First-principles data

1. YPd5Ga (space group P4/mmm): vdW-DF-cx DOS within ~0.4 eV of EF 0.456 states/eV per atom
2. Cr₃Ir (space group Immm): PBEsol DOS within ~0.4 eV of EF 1.154 states/eV per atom
3. AsCaCu (space group P-6m2), neutral As vacancy, periodic cell with 24 atoms: PBEsol DOS within ~0.4 eV of EF 0.300 states/eV per atom
4. Ag₉In₅ (space group P3m1), Cd replacing In (site 4 of 5), dopant: Cd, 6.67%: SOGGA DOS within ~0.4 eV of EF 0.331 states/eV per atom
5. V6GeAs (space group Pm-3): r²SCAN DOS within ~0.4 eV of EF 1.012 states/eV per atom, mixing enthalpy with respect to Pm-3n V₃Ge and Pm-3n V₃As -5.533 meV per atom
6. HfP₆Y₅ (space group C2/m): r2SCAN+SOC DOS within ~0.4 eV of EF 0.160 states/eV per atom
7. Al₂Mo₅Ti (space group P-4m2), Si replacing Al, 1 in every 8 substituted: HSEsol DOS within ~0.4 eV of EF 0.394 states/eV per atom
8. In₉Zr₂ (space group P-3m1), Nb replacing Zr, 1 in every 6 substituted: vdW-DF2 DOS within ~0.4 eV of EF 0.450 states/eV per atom
9. C₂Mo₂NbW (space group P2₁), neutral H in an interstitial position, periodic cell with 24 atoms: PBEsol DOS within ~0.4 eV of EF 0.478 states/eV per atom
10. CN₇Nb₃Ti₅ (space group Cm), W replacing Ti (site 3 of 4), 1 in every 10 substituted: PBEsol DOS within ~0.4 eV of EF 0.398 states/eV per atom
11. Fe₅MnNi₃Pd (space group P4mm), Mo replacing Fe (site 2 of 5), dopant: Mo, 20%: HSE06 DOS within ~0.4 eV of EF 0.412 states/eV per atom, electron spin polarization in an energy window around EF -29.86 %, M_tot per cell 19.16 Bohr magnetons, maximum local spin moment 3.928 Bohr magnetons
12. CaInNY₂ (space group P4/mmm), Hf replacing Ca, dopant: Hf, 16.7%: r²SCAN DOS within ~0.4 eV of EF 0.267 states/eV per atom
13. Al₆Pd₅ (space group C2/m): r²SCAN DOS within ~0.4 eV of EF 0.294 states/eV per atom
14. Ag₃CuIn₈ (space group P422), neutral interstitial Ag, periodic cell with 24 atoms: r²SCAN DOS within ~0.4 eV of EF 0.324 states/eV per atom
15. Ca6ZnAl (space group C2/m), neutral Ca vacancy (12-fold site), 32-atom cell: PBEsol DOS within ~0.4 eV of EF 0.901 states/eV per atom
16. La₄Mg₃ (space group Cmmm): HSE12s DOS within ~0.4 eV of EF 1.224 states/eV per atom
17. Sc3In5 (space group Cmmm), Al substituting for In (site 3 of 3), 1 in 20: r²SCAN DOS within ~0.4 eV of EF 0.569 states/eV per atom
18. CoRhSi₂Sr (space group I-4m2): HSE06 DOS within ~0.4 eV of EF 0.237 states/eV per atom
19. AlIn₅N₃P₃ (space group P3m1), neutral In on the P site (site 3 of 3), periodic cell with 36 atoms: PBEsol DOS within ~0.4 eV of EF 0.161 states/eV per atom
20. Pt₅Sn₂ (space group P4/mmm), Ni replacing Pt (12-fold site), 1 in every 20 substituted: GAM DOS within ~0.4 eV of EF 0.333 states/eV per atom
21. Ca2AgGa3Ge4 (space group C222), Sn substituting for Ga (4-fold site), 1 in 9: LDA DOS within ~0.4 eV of EF 0.324 states/eV per atom
22. Pt9Pd2Sb (space group P4/mmm): PBEsol DOS within ~0.4 eV of EF 1.202 states/eV per atom
23. AuNi₅Te₈ (space group I-4m2), neutral Ni vacancy (6-fold site), periodic cell with 28 atoms: PBEsol DOS within ~0.4 eV of EF 0.620 states/eV per atom
24. Ga₂NiRh₃ (space group P4/mmm), Ge replacing Ga, 1 in every 8 substituted: HSE06 DOS within ~0.4 eV of EF 0.250 states/eV per atom, electron spin polarization in an energy window around EF -24.82 %, M_tot per cell 6.484 Bohr magnetons, maximum local spin moment 1.341 Bohr magnetons